crystal & symmetry & functional & result \\
\hline
Rb3Tl3SrBr8 & R-3m & r2SCAN+rVV10 & principal EFG component V$_{zz}$ at the Sr site 0.141 ×10²¹ V/m²; EFG asymmetry parameter η at the Sr site 0.00; Sr quadrupolar coupling constant C$_{Q}$ (absolute value) 1.04 MHz; position of the highest-frequency peak in the strontium NQR spectrum 0.174 MHz \\
Li$_{2}$RbBr$_{3}$ & Immm & r2SCAN+rVV10 & principal EFG component V$_{zz}$ at the Rb site 0.86 ×10²¹ V/m²; EFG asymmetry parameter η at the Rb site 0.09; Rb quadrupolar coupling constant C$_{Q}$ (absolute value) 2.78 MHz; position of the highest-frequency peak in the rubidium NQR spectrum 1.39 MHz; principal EFG component V$_{zz}$ at the Li site 0.028 ×10²¹ V/m²; EFG asymmetry parameter η at the Li site 0.52 \\